At the r2SCAN+rVV10//rev-vdW-DF2 level, SiH₃ on Ir(111) with 1.9 hfac nm⁻² preadsorbed (1.61 nm² cell, hfac: hexafluoroacetylacetonate) (remark: the same calculation in rev-vdW-DF2 missed its lab check on clean surfaces; a bond is so stretched that an adsorbate may be little more than its pieces; an adsorbed state may be short-lived) shows a formation energy relative to SiH₄(g) and H₂(g) of -1.96 eV.